DFT results

| Compound | System | Functional | Remark | Result |
|---|---|---|---|---|
| the aqueous cleavage of the Si-O bond of Si(OH)3-OH by H3PO4 | no further explicit waters, etchant at 1 mol/L, associative path | ωB97M-V/C-PCM//B3LYP-D4 | this method missed its lab check | Gibbs energy of the reactant complex relative to the separated reactants (25 °C) 14.1 kJ/mol; Gibbs energy of the first transition state relative to the separated reactants (Si-O forms and H transfer, 25 °C) 59.6 kJ/mol; Gibbs energy of the first intermediate relative to the separated reactants (adduct, 25 °C) 34.9 kJ/mol; Gibbs energy of the second intermediate relative to the separated reactants (adduct, 25 °C) 32.1 kJ/mol; Gibbs energy of the second transition state relative to the separated reactants (Si-O breaks, 25 °C) 30.0 kJ/mol; Gibbs energy of the product complex relative to the separated reactants (25 °C) 4.9 kJ/mol |
| breaking of the Al-N bond in a cluster model of AlN, Al(OH)F(H2O)-NHAl(OH)2(H2O), on reaction with OH⁻ in the aqueous phase | 1 M etchant, +3 explicit H2O, hydrolytic cleavage | ωB97M-V/SMD//B3LYP-D4 | this method missed its lab check; includes the metal's uptake of water; the metal may hold too few waters; forms with a further bridge, which can be much lower, were left out | Gibbs energy of the reactant complex relative to the separated reactants (25 °C) -59.4 kJ/mol; Gibbs energy of the transition state relative to the separated reactants (Al-N breaks, 25 °C) -13.0 kJ/mol; Gibbs energy of the product complex relative to the separated reactants (25 °C) -99.7 kJ/mol |
| the aqueous cleavage of the Si-N bond of SiF2-NH in the ring SiF2NH(SiH2NH) (a cluster model of silicon nitride) by water (helped by H3PO4) | 3 further explicit waters, etchant at 1 mol/L, associative path | LC-ωPBE-D3(BJ)/SMD//B3LYP-D4 | this method missed its lab check | Gibbs energy of the reactant complex relative to the separated reactants (25 °C) 23.4 kJ/mol; Gibbs energy of the first transition state relative to the separated reactants (Si-O forms, 25 °C) 30.6 kJ/mol; Gibbs energy of the first intermediate relative to the separated reactants (adduct, 25 °C) 18.3 kJ/mol; Gibbs energy of the second transition state relative to the separated reactants (3 H transfers, 25 °C) 27.9 kJ/mol; Gibbs energy of the second intermediate relative to the separated reactants (adduct, 25 °C) -69.5 kJ/mol; Gibbs energy of the third transition state relative to the separated reactants (Si-O forms, 25 °C) -29.9 kJ/mol |
| the aqueous cleavage of the In-P bond of In(OH)2(H2O)-PH2 (a cluster model of InP) by OH⁻ | 2 further explicit waters, etchant at 1 mol/L, hydrolysis | ωB97M-V/SMD//B3LYP-D4 | this method missed its lab check; includes the metal's uptake of water; the metal may hold too few waters | Gibbs energy of the reactant complex relative to the separated reactants (25 °C) -44.2 kJ/mol; Gibbs energy of the first transition state relative to the separated reactants (In-P breaks, 25 °C) 59.5 kJ/mol; Gibbs energy of the intermediate relative to the separated reactants (with the bond broken and no new group other than water on the metal, 25 °C) 48.1 kJ/mol; Gibbs energy of the second transition state relative to the separated reactants (H transfer, 25 °C) 55.1 kJ/mol; Gibbs energy of the product complex relative to the separated reactants (25 °C) -11.0 kJ/mol |